r²SCAN with semicore states run on a-InGaZnO₄ cooled at a rate of 270 × 10¹² K/s, In atom (bonded to 5 O at 2.06 to 2.35 Å), quenched structure 4, no defects (remark: such values missed their lab check, which had only other elements; a learned potential made the glass) finished: quadrupole coupling constant C_Q of ¹¹⁵In = 271 MHz